DFT results

Compound & Case & Method & Remark & Isotropic hyperfine parameter a for ²⁷Al [MHz] & Axial part b of the aluminum-27 hyperfine interaction (A∥ = A_iso + 2b) [MHz] \\
\hline
wurtzite AlN & Ga substituting for Al adjacent to Y substituting for Al (Ga_Al–Y_Al), charge +1, spin 1/2, about C1 symmetry, nucleus: Al with 4 N at 1.85 to 1.91 Å, 1.91 Å from the atom with the most spin & PBEsol on HSE06 geometries & the isotropic part lacks core polarization & -16.1 & 0.34 \\